Computed values

We ran DFT (r2SCAN) on Na2MoO2F4 (P21/c) and found that its energy above hull is 0.0 meV/atom, its cohesive energy is 4.63 eV/atom and its density is 3.27 g/cm³.
We ran hybrid DFT (HSE06) on LiMnGeO4 (Imma) and found that its computed least direct gap is 3.10 eV.
We ran r²SCAN+rVV10 on lanthanum cobalt boride (LaCoB) (P4/nmm) and found that its volume is 17.8 Å³ per atom.
We ran DFT (r2SCAN) on lithium gadolinium oxide (Li8GdO6) (R-3) and found that its mean Bader charge (Li) is 0.88 e, its mean Bader charge (Gd) is 2.08 e and its mean Bader charge (O) is -1.52 e.